Calculated properties

Formula & Space group & System & Functional & Remark & Result \\
\hline
orthorhombic Ga₄Al₄P₅As₃ & Pmm2, No. 25 & - & DFT-PBEsol & doubtful & m_e* 0.25 m₀ \\
Mo3Rh & Pm-3n & -0.75% biaxial strain in the (110) plane & DFT (r2SCAN) & - & density ρ 10.71 g/cm^3; mean nearest-neighbour distance 2.544 Å; shortest bond length from Rh to its first coordination sphere 2.757 Å; longest Rh–X distance (X = first-shell neighbor) 2.784 Å; out-of-plane strain ε_⊥ for the (110) orientation 0.779 % \\
orthorhombic WMo₃VC₅ & Amm2, No. 38 & +2% uniaxial strain along [001], other dimensions held & CHGNet 0.3.0 (machine-learned potential) & - & energy difference ΔE with respect to the unstrained lattice 4.895 meV per atom; uniaxial stress (tension positive) 7.700 GPa \\
rhombohedral Mg₄HgTe₅ & R3̄m, No. 166 & - & DFT (LDA) & - & N(E) within ~0.2 eV of E_F 0.277 states/eV per atom \\
Ga3Se2S & P3m1 & +1.5% biaxial strain in the (0001) plane & HSE06+D3 & - & m_e* 0.21 m₀ \\
Nb5Si3 & I4/mcm & -1.5% uniaxial strain along [100] & hybrid DFT (HSE06) & - & N(E) within ~0.4 eV of E_F 0.326 states/eV per atom; energy difference ΔE with respect to the unstrained lattice 4.189 meV per atom; uniaxial stress (tension positive) -5.692 GPa \\
SrIrNi & Imma & - & hybrid DFT (HSE06) & - & formation enthalpy -0.12 eV per atom \\
orthorhombic Ga₂Sn₄BiAs & Aem2, No. 39 & +3.6% biaxial strain in the (001) plane & PET-OMat-S (machine-learned potential) & - & energy difference ΔE with respect to the unstrained lattice 13.12 meV per atom; ⟨σ_∥⟩ (tension positive) 1.698 GPa \\